Calculations on Si (Fd-3m) (in shear on (001) along [100], other stresses relaxed) with r²SCAN (remark: past the first instability in r2SCAN) yield an interatomic distance of the Si-Si neighbours stretched most by the load at 24.5% strain in shear of 2.433 Å, an interatomic distance of the Si-Si neighbours stretched most by the load at 25.6% strain in shear of 2.433 Å, an interatomic distance of the Si-Si neighbours stretched most by the load at 28% strain in shear of 2.432 Å and an interatomic distance of the Si-Si neighbours stretched most by the load at 31.5% strain in shear of 2.422 Å.